Simulation summary

- triclinic Ni₂YLaTe₅ (space group P1): r2SCAN+rVV10 E_form -1.03 eV per atom
- cubic Ni₂₄Fe₃Si₅ (space group Pm-3m): r2SCAN meta-GGA E_form -0.29 eV per atom
- triclinic VBSeS₃ (space group P-1): r2SCAN+rVV10 E_form -0.70 eV per atom
- monoclinic Sn₂AlCu (space group C2): r2SCAN meta-GGA E_form -0.06 eV per atom
- IrO3F (space group P-1): r2SCAN+rVV10 E_form -0.88 eV per atom
- orthorhombic Ru₂MgO₅ (space group Pmn2₁): r2SCAN meta-GGA E_form -1.60 eV per atom
- rhombohedral Ti₃MgO₆ (space group R-3): r2SCAN+U E_form -3.12 eV per atom
- Bi2CuInO6 (space group P-1): r2SCAN+rVV10 E_form -1.27 eV per atom
- trigonal Ca₃O₂ (space group P-3m1): r2SCAN meta-GGA E_form -2.46 eV per atom
- monoclinic Ga₂PtCoTe₆ (space group P2₁/m): r2SCAN+rVV10 E_form -0.34 eV per atom
- rhombohedral Mn₂O₃ (space group R-3): r2SCAN+U E_form -1.99 eV per atom [experiment: Mn2O3 (cubic, Ia-3): formation enthalpy = -958 kJ/mol (298 K)]
- monoclinic BeHgO₂ (space group P2₁): r2SCAN+rVV10 E_form -1.66 eV per atom
- orthorhombic Mo₄VSc₂MnNi₂Li₆O₁₆ (space group P222): HSE06 hybrid DFT E_form -2.13 eV per atom
- monoclinic IrTiGaO₅ (space group Cc): r2SCAN+U E_form -2.12 eV per atom
- monoclinic PtNiGeO₅ (space group Pc): r2SCAN+U E_form -0.99 eV per atom
- triclinic Sc₉Au₁₀Mg₉Si₈S₃₆ (space group P1), without spin polarization: r2SCAN+rVV10 E_form -1.26 eV per atom
- orthorhombic NiCrSi₂ (space group Pnnm): r2SCAN meta-GGA E_form -0.28 eV per atom
- orthorhombic In₅Fe₆MnO₁₈ (space group Pnnm): r2SCAN+U+rVV10 E_form -1.80 eV per atom
- monoclinic Nb₃P₄ (space group C2/m): r2SCAN+rVV10 E_form -0.95 eV per atom
- orthorhombic Sc₂ZnS₄ (space group Pnma): r2SCAN meta-GGA E_form -1.82 eV per atom
- monoclinic Cu₃YO₆ (space group C2/m): r2SCAN meta-GGA E_form -1.35 eV per atom
- tetragonal CuBa₄O₄ (space group I4/mmm), without spin polarization: r2SCAN meta-GGA E_form -2.42 eV per atom
- K2Na3B3 (space group P6/mmm): r2SCAN meta-GGA E_form 0.13 eV per atom
- tetragonal Cr₅Ge (space group P4₂/mmc): r2SCAN meta-GGA E_form 0.19 eV per atom